Within GGA-PBEsol, a Ti atom occupying a Zr lattice site (TiZr) (site 3 of 3) in Zr5Ru [P4/mmm] (1 out of 20) is found to have a substitution energy of 0.24 eV.